Computed values

formula  symmetry  functional  remark  result
ZrTiS4  Imma  DFT-r2SCAN  -  mean bond length at the Zr site for 6-fold coordination 2.556 Å
TeSe3O12  P2  DFT-HSE06  doubtful: it includes the strain energy of another functional's geometry  TeO3–SeO3 mixing energy (Pnna endmembers as reference) 9.467 meV/atom
InAl4P5  Imm2  DFT-PBEsol  -  direction-averaged hole mass m_h (harmonic mean) 0.456 m_e; isotropic shear modulus μ (Hill approximation) 42.65 GPa; aggregate Young's modulus Y (VRH) 109.2 GPa; Poisson's ratio ν_H in the Hill approximation 0.280; estimated Vickers hardness (empirical correlation) 6.439 GPa
ZnCd2HgS3Se  Pm  DFT (LDA)  -  average volume per atom 23.7 Å^3/atom